When W at the Σ11 (113)[1-10] symmetric tilt grain boundary of fcc Rh (Rh substitutional site, 2.3 Å off the boundary plane, 1 solute/0.84 nm²) is calculated with r²SCAN (remark: this method missed its lab check), the solute segregation energy, referenced to a substitutional site in bulk Rh (negative values favour segregation) is -0.01 eV.